Simulation summary

When BaPr2CoS5 in I4/mcm is calculated with r2SCAN, the mean spins with what they induce (Co) is 3 μB.

We ran r2SCAN on Hf3 Pd1 Pt12 in P4/mmm and found that its absorption of a small sphere in water (400 to 700 nm) is 10 μm²/μm³ and its absorption of a small sphere in water (700 to 1350 nm) is 3.8 μm²/μm³.